Calculated properties

At the LAK on r2SCAN geometries level, an O atom (bonded to 2 In and 1 Zn at 1.86 to 2.12 Å) in amorphous oxide with a metal composition of In:Ga:Zn = 2:1:1 (quenched structure 6, no defects) (remark: such values missed their lab check; a learned potential made the glass) shows a quadrupole coupling C_Q of ¹⁷O of 2.79 MHz.

According to HSE06 on r2SCAN geometries, an O atom (bonded to 2 In, 1 Ga and 1 Zn; 3.96 Å from the defect) at interstitial H (charge -1; as H on metal; nearest metals In at 1.9 Å, In at 1.9 Å, Ga at 2.8 Å, Ga at 2.8 Å and Zn at 3.2 Å) in amorphous InGaZnO4 (a-InGaZnO4) (remark: such values missed their lab check; a learned potential made the glass; usually not the lowest form at this charge; includes a lasting rearrangement of the glass) has a quadrupole coupling C_Q of ¹⁷O of -3.59 MHz.

According to r²SCAN, an O atom (bonded to 3 In and 1 Ga; 3.10 Å from the defect) at interstitial H (charge -1; as a hydroxyl; nearest metals In at 2.4 Å, In at 2.5 Å, Ga at 2.8 Å, In at 2.9 Å and In at 3.0 Å) in amorphous oxide of In and Ga in the atomic ratio 1:1 (remark: such values missed their lab check; a learned potential made the glass; it may ionize in a larger cell; metals trap two of the electrons, and in HSE06 such forms are almost never as stable as charge +1; includes a lasting rearrangement of the glass) has a quadrupole coupling C_Q of ¹⁷O of 2.23 MHz and a field-gradient asymmetry η of 0.62.

At the r²SCAN level, an O atom (bonded to 1 In, 1 Ga and 2 Zn at 1.91 to 2.22 Å) in amorphous oxide with a metal composition of In:Ga:Zn = 5:1:6 (quenched structure 1, no defects) (remark: such values missed their lab check; a learned potential made the glass) shows a quadrupole coupling C_Q of ¹⁷O of 1.92 MHz and a field-gradient asymmetry η of 0.71.

According to LAK on r2SCAN geometries, an O atom (bonded to 2 In and 1 Ga; 2.64 Å from the defect) at an O vacancy holding two H (charge 0; as two H on metals; the missing O was bonded to 2 In and 1 Zn; nearest metals In at 2.1 Å, In at 2.1 Å, Zn at 2.2 Å, In at 3.2 Å and Zn at 3.2 Å) in amorphous oxide with a metal composition of In:Ga:Zn = 5:1:3 (remark: such values missed their lab check; a learned potential made the glass) has a quadrupole coupling C_Q of ¹⁷O of 5.00 MHz.

According to r2SCAN with semicore states, an O atom (bonded to 2 In and 1 Ga at 1.85 to 2.12 Å) in amorphous oxide with a metal composition of In:Ga:Zn = 3:2:1 (quenched structure 1, no defects) (remark: such values missed their lab check; a learned potential made the glass) has a quadrupole coupling C_Q of ¹⁷O of 5.25 MHz.

According to HSE06 on r2SCAN geometries, an O atom (bonded to 2 Ga and 1 Zn; 3.34 Å from the defect) at interstitial H (charge +1; as a hydroxyl; nearest metals Ga at 2.3 Å, Ga at 2.4 Å, Ga at 2.5 Å, Ga at 2.5 Å and Ga at 3.1 Å) in amorphous Ga-Zn oxide (Ga:Zn = 5:1) (remark: such values missed their lab check; a learned potential made the glass) has a quadrupole coupling C_Q of ¹⁷O of 5.41 MHz.

At the r²SCAN level, an O atom (bonded to 1 In, 1 Ga and 2 Zn; 3.12 Å from the defect) at an O vacancy holding one H (charge +1; as H on metal; the missing O was bonded to 2 In, 1 Ga and 1 Zn; nearest metals Zn at 1.8 Å, In at 2.0 Å, In at 2.1 Å, Ga at 2.8 Å and Ga at 3.5 Å) in amorphous oxide with a metal composition of In:Ga:Zn = 3:1:2 (remark: such values missed their lab check; a learned potential made the glass; the sign means little, as η is near 1) shows a quadrupole coupling C_Q of ¹⁷O of -2.88 MHz and a field-gradient asymmetry η of 0.90.